formula  space group  system  functional  cell volume per atom [Å³ per atom]
rubidium hydrosulfide  No. 63  under 3 GPa pressure, initially in the Cmcm phase  BEEF-vdW  23
CdZn₅Te₆  No. 115  -  r2SCAN  30
YZrZnCd  No. 139  -  PBEsol  21
CoRhAg₂Te₈  No. 12  -  PBEsol  25